Simulation summary

We ran scalar-relativistic ωB97M-V on an isolated neutral H–La atom pair (state: lowest found, energy reference: free atoms) (remark: not checked against measurements) and found that its interaction energy at a separation of 0.6 Å is 87.68 eV, its interaction energy at a separation of 0.7 Å is 53.92 eV, its interaction energy at a separation of 0.8 Å is 33.24 eV, its interaction energy at a separation of 0.9 Å is 20.42 eV, its interaction energy at a separation of 1 Å is 12.36 eV and its interaction energy at a separation of 1.1 Å is 7.183 eV.

When C interstitial inside the layer of free-standing monolayer 2H-MoS₂ is calculated with r2SCAN+rVV10 (remark: the same atoms are lower as another defect; not checked against measurements), the binding energy of the free neutral atom to the sheet (positive if bound) is 2.76 eV.

We ran harmonic transition-state theory on rev-vdW-DF2 on *SiH₂N(CH₃)₂ → *N(CH₃)₂ + *SiH₂ on the Si-terminated (112) facet of tetragonal-phase WSi₂ (remark: this method missed its lab check on barriers) and found that its log10 of the rate constant of the forward reaction in s⁻¹ at 200 °C is 8.4, its log10 of the rate constant of the forward reaction in s⁻¹ at 300 °C is 9.2, its log10 of the rate constant of the forward reaction in s⁻¹ at 400 °C is 9.8 and its log10 of the backward rate constant in site⁻¹ s⁻¹ at 300 °C and unit coverages is 8.2.

We ran B3LYP-D4/C-PCM on the transition state in the aqueous cleavage of the Ge-H bond of GeH(GeH3)2-H (a cluster model of germanium) by HF2⁻ (4 further explicit waters, etchant at 1 mol/L, direct path with no adduct; at this point: Ge-F forms, Ge-H breaks and H transfer) and found that its Ge–H distance to the leaving group is 1.944 Å, its imag. freq. (abs. value) is 535 1/cm, its interatomic distance r(Ge-F) for the developing bond is 2.028 Å and its entering group–reaction centre–leaving group angle is 175 degrees.